Calculated properties

We ran r²SCAN on V2TaCrNb2C6 (C2) (remark: not the ground state; doubtful) and found that its net moment is 0.2 μB per atom.
We ran rSCAN on ScCo3B (Pm-3m) and found that its net moment is 0.2 μB per atom.